Computed values

Q: What does ωB97M-V//ωB97X-D3(BJ) give for the gas-phase dissociative electron attachment e⁻ + TaCl4(OtBu) → TaCl4⁻ + OtBu (remark: not checked against measurements; a ground state's spin is unsure)?
A: The thermochemical threshold at 0 K is 2.29 eV.

Q: What does a collision-limit estimate on ωB97M(2)//PBE0-D3(BJ) give for the gas-phase reaction SrCl2 → SrCl + Cl (remark: not checked against measurements)?
A: The upper bound on log10(k∞/s⁻¹) at 200 °C is -35.3, the upper bound on log10(k∞/s⁻¹) at 300 °C is -26.4 and the upper bound on log10(k∞/s⁻¹) at 400 °C is -20.1.

Q: What does optB88-vdW//rev-vdW-DF2 give for SiClI on the silicon-terminated IrSi(011) surface, Miller index referred to axes b < a < c (remark: the same calculation in rev-vdW-DF2 missed its lab check)?
A: The energy of formation from HCl(g), SiH4(g), HI(g) and H2(g) is -3.36 eV.

Task: estimate the detailed balance with unit sticking on rev-vdW-DF2 result for HCHO adsorbed on Al/Sc-terminated Al3Sc(111) (remark: this method missed its lab check on binding energies).
Answer: lg(k_des/s⁻¹) at T = 200 °C -5.3, lg(k_des/s⁻¹) at T = 300 °C -1.4 and lg(k_des/s⁻¹) at T = 400 °C 1.3

Task: estimate the r2SCAN+rVV10//rev-vdW-DF2 result for the reaction Si2H6* → SiH3SiH2* + H* on Si-terminated CoSi2(111) precovered with 3.6 CO per nm² (slab cell with a surface area of 1.12 nm²) (remark: the same calculation in rev-vdW-DF2 missed its lab check on clean surfaces' barriers; the clean surface's value is doubtful; it binds differently on the clean surface).
Answer: coverage-induced shift of the transition-state energy from its clean-surface value, both relative to the gas phase 0.83 eV

Task: estimate the HSE06-D3(BJ)//r2SCAN+rVV10 result for MoO2Cl2 adsorbed on amorphous Ta2O5 with 4.7 OH per nm² (1.27 nm² cell) (remark: not checked against measurements; includes a surface proton's move; one patch of a glass that a learned potential made; the slab has a lower form).
Answer: energy of molecular adsorption, with negative values meaning bound -1.93 eV

Task: estimate the HSE06 hybrid DFT result for an O vacancy close to the o-Hf0.5Zr0.5O2(100)/a-SiO2 heterointerface (4.5 Å from interface 2 on the o-Hf0.5Zr0.5O2 side, site with 1 Hf and 2 Zr neighbours) (remark: one site in one model; this method missed its lab check).
Answer: +1/0 trap level above the valence band edge of amorphous SiO2 4.42 eV, CTL (+1/0) depth below the a-SiO2 CBM 3.05 eV, trap energy above the o-Hf0.5Zr0.5O2 valence band maximum, 0/-2 transition 5.10 eV, transition level below conduction band of orthorhombic Hf0.5Zr0.5O2 (0/-2) 0.46 eV, 0/-2 trap level above the valence band edge of amorphous SiO2 5.49 eV and CTL (0/-2) depth below the a-SiO2 CBM 1.98 eV

Q: What does r2SCAN+rVV10//rev-vdW-DF2 give for I scission step SiI3OC(CH3)(CHC(CH3)(O))* → SiI2OC(CH3)(CHC(CH3)(O))* + I* on the Si termination of NiSi2(111) (remark: the same calculation in rev-vdW-DF2 missed its lab check)?
A: The transition-state energy referenced to the vapour-phase reactant is -1.49 eV.

Task: estimate the r2SCAN meta-GGA result for an In atom (bonded to 5 O; 2.98 Å from the defect) at interstitial H (charge -1; as H on metal; nearest metals Ga at 1.5 Å, Ga at 2.5 Å, In at 2.6 Å, In at 3.0 Å and In at 3.1 Å) in amorphous In-Ga-Zn oxide (In:Ga:Zn = 2:2:1) (remark: not checked against measurements; a learned potential made the glass; usually not the lowest form at this charge; includes a lasting rearrangement of the glass; without the cell's charged background, about 0.2 eV higher per unit of positive charge; with the core hole its sign may differ).
Answer: ΔEB(In 1s, initial state) with respect to the pristine-film In average 0.23 eV and initial-state In 1s core-level binding energy shift relative to the same atom in the defect-free structure -0.01 eV

Task: estimate the r2SCAN+rVV10 result for a free-standing (100) film of 6 cation layers cut from β (C2/m) Ga2O3 (indexed on a 12.2 × 3.0 × 5.8 Å cell, 2×1 cell, with 2 × (O replaced by 2 F) on each face per 35 Å² cell) (remark: the same calculation in HSE06 missed its lab check; the k-mesh can miss a band edge).
Answer: E_vac − E_VBM(bulk) averaged over both surfaces 9.36 eV

Task: estimate the rev-vdW-DF2 result for a bilayer of MoSSe (S-Mo-Se from the bottom) on MoSSe (Se-Mo-S from the bottom) in AbA AcA stacking (site order: bottom to top, uppercase = anion) (remark: not checked against measurements; sensitive to the choice of valence shells).
Answer: total energy referenced to the AbA BaB-stacked structure 71.68 meV per unit cell and interlayer spacing d (between the facing atomic planes) 3.589 Å

Task: estimate the ωB97X-D3(BJ) result for the first-order saddle point on the gas-phase ligand-exchange pathway from TaCl5 + Si2H6 to TaHCl4 + SiH3SiH2Cl (reaction path with 2S+1 = 1).
Answer: r(Si–Cl) for the bond being formed 2.30 Å and Mayer bond order between the bond-forming Si and Cl atoms 0.67